Simulation summary

Formula; System; Method; Remark; ΔE_rxn (species adsorbed separately) [eV]
reaction H2O* + I* → HI* + OH* on the Mo(111) surface; -; optB88-vdW//rev-vdW-DF2; not checked against measurements; 1.36
reaction Ru(cymene)(chd)* → Ru(cyclo[CH2CHCHCHCHCH])(cymene)* + H* on Ru(10-11); chd: 1,3-cyclohexadiene, cymene: p-cymene; r²SCAN+rVV10//rev-vdW-DF2; this method puts whole depositions too far uphill; -3.86